According to DFT (r2SCAN), ordered Cs0.5Na0.5CdSb (P-3m1) (-3% [1-100] uniaxial strain) has a strain energy of 4.964 meV atom⁻¹ and a longitudinal stress in uniaxial tension (+) or compression (−) of -1.632 GPa.